First-principles data

According to r2SCAN+rVV10, LaPTe (space group Pnma) has a colour parameter L* of 68, a colour parameter a* of 1, a b* value of -5 and a CIELAB chroma C* of 5. At the r²SCAN level, Sc2Au4Zn5 (space group Fmmm) shows a colour parameter L* of 80, a colour parameter a* of 1, a b* value of 6 and a CIELAB chroma C* of 6. According to r²SCAN, Ba5Al5Ge (space group P-6m2) has a colour parameter L* of 76, a colour parameter a* of 4, a b* value of 1 and a CIELAB chroma C* of 4. At the r²SCAN level, Nb2VB2 (space group P4/mbm) shows a colour parameter L* of 78, a colour parameter a* of 2, a b* value of 4 and a CIELAB chroma C* of 4. At the r2SCAN+rVV10 level, Ba3Ge2N2 (space group P21/m) shows a colour parameter L* of 64, a colour parameter a* of -1, a b* value of 3 and a CIELAB chroma C* of 3. At the r²SCAN level, KCdIn6 (space group P4/mmm) shows a colour parameter L* of 85, a colour parameter a* of 2, a b* value of 1 and a CIELAB chroma C* of 2. According to r²SCAN, Ag4AuZn3 (space group Pmm2) has a colour parameter L* of 91, a colour parameter a* of -2, a b* value of 15 and a CIELAB chroma C* of 15. At the r²SCAN level, ScTiAu4Al2 (space group P4/mmm) shows a colour parameter L* of 76, a colour parameter a* of 0.00, a b* value of -1 and a CIELAB chroma C* of 1. According to r²SCAN, PaRu3H (space group Pm-3m) has a colour parameter L* of 79, a colour parameter a* of 0.00, a b* value of 10 and a CIELAB chroma C* of 10. At the r²SCAN level, ErRuGa3 (space group Pm-3m) shows a colour parameter L* of 78, a colour parameter a* of -1, a b* value of 3 and a CIELAB chroma C* of 4. At the r²SCAN level, Sc2ZrRh5Ge2 (space group P4/mbm) shows a colour parameter L* of 74, a colour parameter a* of 2, a b* value of -1 and a CIELAB chroma C* of 2. According to r²SCAN, Ir2VGa (space group I4/mmm) has a colour parameter L* of 80, a colour parameter a* of 0.00, a b* value of -4 and a CIELAB chroma C* of 4. According to r²SCAN, Sr3Cu4Sn4 (space group I-43m) has a colour parameter L* of 79, a colour parameter a* of 1, a b* value of 5 and a CIELAB chroma C* of 5. According to r²SCAN, TiCo2Zn (space group Fm-3m) has a colour parameter L* of 77, a colour parameter a* of 0.00, a b* value of -3 and a CIELAB chroma C* of 3. According to r²SCAN, Sr2Pt8As (space group Amm2) has a colour parameter L* of 82, a colour parameter a* of 1, a b* value of 5 and a CIELAB chroma C* of 6. According to r²SCAN, Pd3PtGe (space group C2/m) has a colour parameter L* of 80, a colour parameter a* of 2, a b* value of 4 and a CIELAB chroma C* of 5. At the r²SCAN level, Ti3NbZn2 (space group P4/mmm) shows a colour parameter L* of 79, a colour parameter a* of -2, a b* value of 2 and a CIELAB chroma C* of 3. At the r²SCAN level, Zr2FeRh (space group P4/mmm) shows a colour parameter L* of 76, a colour parameter a* of 1, a b* value of 2 and a CIELAB chroma C* of 2. At the r²SCAN level, La2RhSi3 (space group Fmmm) shows a colour parameter L* of 75, a colour parameter a* of 0.00, a b* value of 3 and a CIELAB chroma C* of 4. According to r²SCAN, BaPdAuGaSn (space group P4/nmm) has a colour parameter L* of 83, a colour parameter a* of -3, a b* value of 9 and a CIELAB chroma C* of 10. According to r²SCAN, CaLaRu2Sn2 (space group P4mm) has a colour parameter L* of 74, a colour parameter a* of 1, a b* value of 2 and a CIELAB chroma C* of 2. At the r²SCAN level, PtPb (space group P63/mmc) shows a colour parameter L* of 83, a colour parameter a* of 1, a b* value of 6 and a CIELAB chroma C* of 6. According to r²SCAN, AgAu5 (space group Cm) has a colour parameter L* of 84, a colour parameter a* of 14, a b* value of 15 and a CIELAB chroma C* of 20. At the r²SCAN level, NiIr2Zn8 (space group Immm) shows a colour parameter L* of 80, a colour parameter a* of 1, a b* value of 5 and a CIELAB chroma C* of 5.